Be atom occupying an Zr site in amorphous Ru50Zr50, mean over sites
functional: RPBE on r2SCAN geometries
remark: the same calculation in r2SCAN missed its lab check; a learned potential made the glass; only 1 site gave a value; sites were chosen for an easy hop of the host's atom
activation energy of the vacancy hop relative to Zr's own (barrier difference less binding): 0.03 eV

Re on Zr's site in amorphous Ni50Zr50, mean over sites
functional: PBEsol on r2SCAN geometries
remark: the same calculation in r2SCAN missed its lab check; a learned potential made the glass; some hops differ from the host atom's; only 1 site gave a value; sites were chosen for an easy hop of the host's atom
activation energy of the vacancy hop relative to Zr's own (barrier difference less binding): 0.99 eV